compound, symmetry, theory, bulk modulus B [GPa]
MoRe4Si3, I4/mcm, PBEsol, 303
monoclinic Mn1 O4 Rh2, P2/m, r2SCAN+U, 148
orthorhombic Al1 Au5 Ba10, Fmm2, r2SCAN, 22
orthorhombic Cu1 Ga1 In1 P1 Se2, Imm2, r2SCAN+rVV10, 72
rhombohedral Br2 O3 Si2, R3, r2SCAN, 35
monoclinic Al1 Ga2 O4, C2/m, r2SCAN, 102
Co3AlSi5, Imm2, r2SCAN, 182
orthorhombic Ca3 Ge1 Mg1 N4, Pnna, r2SCAN, 90